Task: estimate the HSE result for GaIn$_3$AsN$_2$Sb (Cm) (remark: doubtful: it includes the strain energy of another functional's geometry).
Answer: energy of mixing ΔE$_{mix}$ (reference states: In$_3$GaAs$_3$Sb and In$_3$GaN$_3$Sb, both in space group Cm) 2.969 meV atom⁻¹